| compound | case | theory | remark | mean position above E_v of the Y d level in the conduction band [eV] | energy above the valence band edge of the bottom of the conduction-band Y d level [eV] | E_max(Y d level in CB) − E_v [eV] | fractional occupation of the Y d level in the conduction band [%] | Y character of the Y d level in the conduction band [%] |
|---|---|---|---|---|---|---|---|---|
| heavily Y-doped GaN (P6₃mc) at a doping level of 6.1×10²⁰ cm⁻³ (1.39% of Ga replaced) | periodic neutral impurities, r2SCAN lattice of the undoped host, spin-orbit coupling neglected | TASK on r²SCAN geometries | not checked against measurements | 6.00 | 5.85 | 6.10 | 0.0 | 33 |